HRhS2 [Pmn21], sheet, 1 layer by GW (G₀W₀@r2SCAN) => theoretical energy gap 1.67 eV
RbCo₂Se₂ [I4/mmm, No. 139], (101) face, 7.4 Å film by HSE06 (remark: doubtful) => theoretical energy gap 0.45 eV